Simulation summary

formula	symmetry	case	method	electronic density of states near the Fermi level (within about 0.4 eV) [states/eV per atom]
HfZrTi₂Pd₄Cu₄Ga₄	I4̄2m	at p = 7.5 GPa	LDA	0.416